Fm-3m Co2FeAl(100) on Fm-3m LiBr(100) by r2SCAN+rVV10 with HSE06 band edges (remark: this method failed a lab check: a barrier's change between two metals on one substrate) → Schottky barrier to the conduction band 2.21 eV, Schottky barrier to the valence band 3.92 eV
amorphous Al0.8Ba0.2O0.85N0.37/GaN by r2SCAN with hybrid band edges (remark: a learned potential made the glass; this method failed a lab check: barrier for electrons) → conduction-edge offset (Al0.8Ba0.2O0.85N0.37 minus GaN) 1.68 eV
P42/mnm CoGa3(100) on F-43m ZnTe(110), fit 2 by r2SCAN+rVV10 with HSE06 band edges (remark: this method failed a lab check: a barrier's change between two metals on one substrate) → Schottky barrier to the conduction band 1.26 eV, Schottky barrier to the valence band 0.778 eV
Au on InP(110) by r2SCAN with HSE06 band edges (remark: this method failed a lab check: a barrier's change between two contacts on one III–V crystal; this method failed a lab check: a barrier's change between two nitrides or other such compounds on Si or Ge) → Schottky barrier to the conduction band 0.528 eV, Schottky barrier to the valence band 0.808 eV [observed: Au on InP: Schottky barrier for electrons 0.52 eV (300 K, vacuum cleaved, photoresponse), Schottky barrier for holes 0.77 eV (interface Fermi level relative to valence-band maximum)]
Bi(0001)/monolayer PtTe2 by r2SCAN+rVV10 with HSE06 band edges (remark: this method failed a lab check: a barrier's change between two contacts, against spectra) → Schottky barrier to the conduction band 0.445 eV, Schottky barrier to the valence band 0.206 eV
hexagonal Hf(0001)/InSe(0001) (P63/mmc) by r2SCAN+rVV10 with HSE06 band edges (remark: this method failed a lab check: a barrier's change between two metals on one substrate) → Schottky barrier to the conduction band 0.542 eV, Schottky barrier to the valence band 0.580 eV
WO3(−101) (monoclinic tungsten trioxide type) with a Co(0001) overlayer by r2SCAN+rVV10 with HSE06 band edges → Schottky barrier to the conduction band 0.0186 eV
cubic SrMg(100)/rock-salt LiF(100) by r2SCAN+rVV10 with HSE06 band edges (remark: this method failed a lab check: a barrier's change between two metals on one substrate) → Schottky barrier to the conduction band 4.23 eV, Schottky barrier to the valence band 7.62 eV
P63/mmc Nb4AlC3(0001) on Pna21 MgSiN2(010) by r2SCAN+rVV10 with HSE06 band edges (remark: this method failed a lab check: a barrier's change between two metals on one substrate) → Schottky barrier to the conduction band 2.49 eV, Schottky barrier to the valence band 3.10 eV
tetragonal Mo3B2(100)/cubic C(111), fit 3 by r2SCAN+rVV10 with HSE06 band edges (remark: this method failed a lab check: a barrier's change between two metals on one substrate) → Schottky barrier to the conduction band 4.16 eV, Schottky barrier to the valence band 1.14 eV
fcc Ag(111)/tetragonal ZnF2(100), fit 2 by r2SCAN+rVV10 with HSE06 band edges (remark: this method failed a lab check: a barrier's change between two metals on one substrate) → Schottky barrier to the conduction band 0.802 eV, Schottky barrier to the valence band 5.35 eV
cubic ScAl3(111)/rhombohedral InF3(01-12) by r2SCAN+rVV10 with HSE06 band edges (remark: this method failed a lab check: a barrier's change between two metals on one substrate) → Schottky barrier to the conduction band 0.135 eV, Schottky barrier to the valence band 6.30 eV